Simulation summary

Formula & Symmetry & System & Theory & Remark & Result \\
\hline
As1 C3 In5 & P6$_3$mc & - & SOGGA11 & - & V/N 19.5 Å³ per atom \\
ordered SnS$_{0.2}$Te$_{0.8}$ & R$\bar{3}$m & on the lattice of Ge5STe4 & TASK & - & density of states within about 0.2 eV of the Fermi energy 0.074 states/eV per atom \\
RbKZnSe & F-43m & - & DFT-r2SCAN & doubtful & electron effective mass m* 0.48 m_0 \\
Mo7 Nb1 & P4/mmm & +1.2% shear strain between [100] and [001] & DFT-r2SCAN & - & density of states within about 0.2 eV of the Fermi energy 0.508 states/eV per atom; strain energy E$_s$ 0.716 meV/atom; shear stress 1.227 GPa \\
Ga1 P1 Si1 & R3m & - & OFR2 & - & formation energy per atom -0.29 eV atom⁻¹ \\
W4Se5Te3 & Cm & +3.6% uniaxial strain along [010] & r²SCAN+D3(BJ) & - & directional harmonic mean hole mass ⟨1/m$_h$*⟩⁻¹ 0.885 m_0; strain energy E$_s$ 13.42 meV/atom; σ (uniaxial, tension positive) 5.144 GPa \\
Mo4WAl & C2/m & +2% biaxial strain in the (001) plane, other dimensions held & DFT-PBEsol & - & density of states within about 0.2 eV of the Fermi energy 0.597 states/eV per atom; strain energy E$_s$ 21.28 meV/atom; mean in-plane stress σ$_∥$ (positive = tensile) 10.62 GPa \\
Al2 Ba1 Bi2 O7 & R32 & - & r²SCAN-L & - & V/N 17.7 Å³ per atom \\
Al5 Ga1 P6 & P31m & +0.5% uniaxial strain along [11-20] & DFT-PBEsol & - & ε$_s$ 11.0 \\
TaAsP & P2/c & -0.8% uniaxial strain along [010] & DFT-r2SCAN & - & strain energy E$_s$ 0.894 meV/atom; σ (uniaxial, tension positive) -2.032 GPa \\
Co5 Fe2 Ni2 Si1 & P4/mmm & - & DFT-r2SCAN & doubtful: it includes the strain energy of another functional's geometry & formation energy per atom 0.31 eV atom⁻¹ \\
Gd1 H1 S1 & P4/nmm & at 6 GPa & DFT-PBEsol & - & total magnetic moment per atom 2.33 Bohr magnetons per atom \\
Al2 Ga1 In1 N4 & C2/m & +0.75% uniaxial strain along [001] & DFT-HSE06 & - & distance from Al to its farthest first-shell neighbor 2.196 Å; average transverse strain -0.168 % \\
As2 La2 O2 Ti1 Zn1 & P$\bar{4}$m2 & -1.5% uniaxial strain along [100] & DFT (LDA) & - & density of states within about 0.2 eV of the Fermi energy 0.539 states/eV per atom \\
C14H4Te12 & P-1 & at 1.5 GPa & r²SCAN+rVV10 & - & V/N 19.1 Å³ per atom \\
Mn2Ni2PdCu & I4/mmm & I4/mmm order with 67% unlike pairs & v2-sregTM & - & calculated E$_{gap}$ 0.00 eV \\